According to r2SCAN+rVV10 with HSE06 band edges, a Pb(Zn) center in ordered Mg0.5Zn0.5Se (space group P-4m2, tetragonal) (an ordered alloy) (remark: spin-orbit coupling matters here, and is left out; the host's gap may be too narrow) has a trap level Et − Ev (+2/+1) of 0.43 eV, a trap depth Ec − Et (+2/+1) of 2.51 eV, a trap level Et − Ev (+1/0) of 1.04 eV and a donor ionization energy (+1/0) of 1.91 eV.